Task: estimate the HSE06 result for a chlorine atom occupying a sulfur lattice site (ClS) in 2H-tungsten disulphide.
Answer: nearest-neighbour Cl–W distance, charge state 0 2.46 angstrom, Δr(Cl) from the lattice site, q = 0 0.28 angstrom, nearest-neighbour Cl–W distance, charge state -1 2.48 angstrom and Δr(Cl) from the lattice site, q = -1 0.53 angstrom